Ag2 Cd1 S1 Se3 Sn1 (P1) | HSE06 | calculated smallest valence-to-conduction band separation at the same k-point 1.13 eV | calculated E_gap with SO coupling 1.09 eV